Calculated properties

ReAg8 (I4/mmm) by HSE06 -> DOS within ~0.2 eV of EF 0.338 states/eV per atom, spin polarization near the Fermi level -47.32 %, maximum atom-resolved spin moment 3.144 μ_B